Computed values

Q: What does PBEsol give for the NaLiZnSe2 (0 1 0) surface (C2/m) (4.0 Å thick film)?
A: The calculated minimum direct energy gap is 2.508 eV.

Task: estimate the HSE06 result for the TiRh3 (0001) surface (P6_3/mmc) (10.8 Å thick film) (remark: doubtful: it includes the strain energy of another functional's geometry).
Answer: surface energy 2.27 J m⁻²

Task: estimate the HSE06 result for Cu2SnSiF12 (P-1) (remark: doubtful: the cells may differ in a second way, such as a distortion that only some of them made, so their differences needn't come from the stated change).
Answer: calculated band-gap energy 3.99 eV

Q: What does HSE06 give for Ru3PtZn (C2/c)?
A: The calculated band-gap energy is 0.00 eV.

Q: What does HSE06 give for the point defect Vac_Au⁰ in Ti3AuH3 (Pm-3n) (28-atom simulation cell)?
A: The near-Fermi-level density of states (DOS, window half-width ≈ 0.4 eV) is 0.465 states/eV per atom.

Q: What does SevenNet-0 (machine-learned potential) give for the point defect Cd_Al in Au7Al3 (P6_3mc) (1/12 substitution)?
A: The substitution energy E_sub is 0.45 eV.

Q: What does r2SCAN give for the point defect Vac_Sb⁰ (4-fold site) in HfZr2Pt4Sb4 (I-42m) (33-atom simulation cell)?
A: The mean radial shift ⟨Δr⟩ of the defect's first neighbours (negative if inward) is 0.062 Å and the maximum host-atom displacement is 0.111 Å.

Task: estimate the AM05 result for TaWMo4Al2 (R-3m).
Answer: near-Fermi-level density of states (DOS, window half-width ≈ 0.4 eV) 0.947 states/eV per atom

Task: estimate the SCAN+rVV10 result for CoNi2Sb (P4/mmm).
Answer: near-Fermi-level density of states (DOS, window half-width ≈ 0.4 eV) 0.846 states/eV per atom

Q: What does r2SCAN+SOC give for the point defect Xe_i⁰ in LaOs2B2 (Fddd) (30-atom supercell, referenced to the pure elements) (remark: doubtful: it includes the strain energy of another functional's geometry)?
A: The defect formation enthalpy ΔHf is 10.57 eV.

Task: estimate the r2SCAN result for the IrIn3 (1 1 0) surface (Pnma) (5.5 Å thick film).
Answer: near-Fermi-level density of states (DOS, window half-width ≈ 0.2 eV) 0.390 states/eV per atom

Task: estimate the PBEsol result for Sr4CdInSn2 (Pmm2).
Answer: cell volume per atom 34.2 Å3/atom